| Compound | Case | Functional | Remark | log₁₀ of the net reaction rate per surface site (s⁻¹) at 150 °C, side reactions ignored | log₁₀ of the net reaction rate per surface site (s⁻¹) at 250 °C, side reactions ignored | log₁₀ of the net reaction rate per surface site (s⁻¹) at 350 °C, side reactions ignored | log₁₀ of the net reaction rate per surface site (s⁻¹) at 450 °C, side reactions ignored |
|---|---|---|---|---|---|---|---|
| a-SiO$_{2}$ with an OH site density of 4.1 sites/nm² | reaction O-H* + HfCp(OMe)3 → O-Hf(C5H5)(OMe)2* + MeOH (HfCp(OMe)3 = (cyclopentadienyl)trimethoxohafnium), 1.45 nm² cell, gas at 10 Pa | transition-state theory on HSE06-D3(BJ)//r2SCAN+rVV10 | r2SCAN+rVV10 missed its lab check on sticking probabilities; one patch of a glass that a learned potential made; the slab has a lower form | 4.1 | 4.1 | 3.7 | 2.6 |